{"formula": "orthorhombic TiSi₂", "sg": "Cmcm", "case": "migration of the hydrogen interstitial, highest saddle point for diffusion in the (010) plane, H coordinated by 1 Ti and 3 Si", "xc": "r2SCAN", "lower H vibrational frequency ħω normal to the jump path in a rigid host lattice [meV]": 87, "energy ħω of the higher of the two H modes transverse to the diffusion path (frozen lattice) [meV]": 192}
{"formula": "HfO2/SiO2 on Si0.75Ge0.25(001) strained to Si", "case": "Si dangling bond (backed by two Si and one Ge) (charge 0; spin moment 1 μB; 0.5 Å into the Si0.75Ge0.25 from the Si0.75Ge0.25/SiO2 interface at the channel's upper face; nearest its centre are Si at 0.0 Å, Si at 2.3 Å and Ge at 2.4 Å) in a stack", "xc": "PBEsol on HSE06 geometries", "remark": "atoms' shifts narrowly missed their lab check; one small model of the interface; the alloy is an ordered stand-in", "initial-state O 1s binding energy shift due to the defect, for a single atom 4.3 Å from the defect centre [eV]": -0.01}
{"formula": "monoclinic ordered In₀.₁₂₅Al₀.₈₇₅N", "sg": "Cm", "case": "silicon incorporated on the nitrogen sublattice, ordered-alloy cell, site 2a, Al coordination number 4, mean interatomic distance to these Al atoms 1.94 Å", "xc": "G0W0@r²SCAN + r²SCAN relaxation energies", "remark": "the host's gap may be too narrow; not converged with the cell's size; not checked against measurements", "(0/1−) defect level above the top of the valence band [eV]": 2.95}
{"formula": "hydroxylated (1̄11) surface of monoclinic HfO₂ with 2.3 terminal and 2.3 bridging OH groups per nm²", "case": "surface Hf atom (bonded to 6 O, and to O of the adsorbate; 1.8 Å below the adsorbate-free surface's top heavy atom) beside intact adsorbed H2O2, areal coverage of 0.76 per square nanometer", "xc": "r²SCAN on r²SCAN+rVV10 geometries", "Bader charge on Hf in the ground state [e]": 2.66, "final-state partial charge on Hf from Bader analysis, including the charge of the core hole [e]": 2.80}
{"formula": "amorphous In-Ga-Zn oxide (In:Ga:Zn = 2:1:2)", "case": "metal with a share of the trapped electrons at interstitial H (charge -1; with two electrons trapped on metals)", "xc": "r2SCAN", "remark": "such values missed their lab check, which had only other elements; a learned potential made the glass; most sites may ionize in a larger cell; some sites aren't minima in HSE06; most sites include a lasting rearrangement of the glass; most sites are probably less stable than at charge +1", "mean absolute nuclear quadrupole coupling constant C_Q of indium-115 across 19 sites where that atom is indium [MHz]": 260, "minimum magnitude of the ¹¹⁵In quadrupolar coupling constant C_Q over 19 In sites [MHz]": 143, "maximum magnitude of the ¹¹⁵In quadrupolar coupling constant C_Q over 19 In sites [MHz]": 381, "variability (1 SD) in the magnitude of the ¹¹⁵In QCC (C_Q) across 19 In-occupied sites [MHz]": 62, "unsigned ¹¹⁵In QCC (C_Q), avg. of the 10 sites with In–O CN of 4 [MHz]": 256, "unsigned ¹¹⁵In QCC (C_Q), avg. of the 8 sites with In–O CN of 5 [MHz]": 261}
{"formula": "grain-boundary Ta in bcc Mo, S3 (112)[11̄0] symmetric tilt boundary", "case": "1 solute atom per 0.73 nm²", "xc": "PBEsol", "remark": "the same calculation in r2SCAN missed its lab check", "E_seg,min (from a bulk Mo substitutional site, negative if bound) [eV]": 0.04}
{"formula": "carbon-doped oxide (SiCOH) with two CH3 for every three Si (amorphous Si₂₇C₁₈O₄₅H₅₄ model)", "case": "one triplet O2 molecule", "xc": "r²SCAN on r²SCAN+rVV10 geometries", "remark": "not checked against measurements; the glass is a bond-switching model; the search can miss sites where the gas takes an electron or reacts; in some cells what the saddle joins is unconfirmed, or the top is approximate, as no saddle converged, or the gas only turns or shifts at the saddle", "median of ETS − E_gas for permeation over 5 cells (TS: highest point of the easiest path through the glass, gas: free-gas reference state) [eV]": 0.26, "migration barrier from the lowest-energy site to the highest saddle point on the most favorable path through the glass, median across 5 simulation cells [eV]": 0.33}
{"formula": "cubic CoSi(301) surface", "sg": "P2₁3", "case": "outer planes as cut: Si/Si/Co/Co at depths of 0.0/0.1/0.4/0.6 Å", "xc": "rev-vdW-DF2", "remark": "not checked against measurements", "work function φ [eV]": 4.76, "measured": "CoSi (P213): work function 4.87 eV (polycrystal)"}
{"formula": "gas-phase dissociation GaH2Et → GaHEt + H", "xc": "CCSD(T)//ωB97X-D3(BJ)", "remark": "not checked against measurements", "D_0 [eV]": 3.43}
{"formula": "a-Al₂O₃ (7.2 OH/nm²)", "case": "reaction MoCl5 → MoCl4* + Cl* at a full inhibitor layer of hexafluoroacetylacetone (enol) (bound by Hhfac + OH* → C5HO2F6* + H2O; 2.7 per nm²), less one molecule per cell,, 1.11 nm² surface unit cell, gas-phase pressure of 10 Pa", "xc": "transition-state theory on rev-vdW-DF2//r²SCAN+rVV10", "remark": "not checked against measurements; one patch of a glass that a learned potential made; the slab has a lower form; with estimated vibrations", "decadic logarithm of the rate coefficient in s⁻¹ for reaction out of the adsorbed state at 400 °C": 7.1}
{"formula": "transition state of the gas-phase reaction Al(CH3CH(CH3)O)(CH3)2 + SiH(NH2)3 → AlH(CH3)2 + Si(NH2)3(OCH(CH3)2)", "case": "singlet path; second reactant: a molecular model of a hydride on nitride; surface modeled: silicon nitride", "xc": "ωB97X-D3(BJ)", "length of the breaking Al–O bond [Å]": 1.85, "Mayer bond order for the Al-O bond being cleaved": 0.60, "length of the breaking Si–H bond [Å]": 1.87, "Mayer bond order for the Si-H bond being cleaved": 0.36, "d(Al–H) of the forming bond [Å]": 1.66, "Mayer bond order (MBO) of the Al–H bond being formed": 0.58}
{"formula": "clean TiN(100)", "case": "reaction [C4H3S]* + MoO2Cl2 → Cl* + [C4H3S]MoO2Cl* at a full inhibitor layer of thiophene (bound by thiophene → C4H3S* + ½ H2; 3.9 per nm²), 1.78 nm² surface unit cell, gas-phase pressure of 10 Pa", "xc": "transition-state theory on rev-vdW-DF2//r²SCAN+rVV10", "remark": "not checked against measurements; its electronic state is in doubt; with estimated vibrations", "log10 of the site-normalized forward reaction rate in s⁻¹ at 400 °C, treating the reaction as irreversible": 4.2}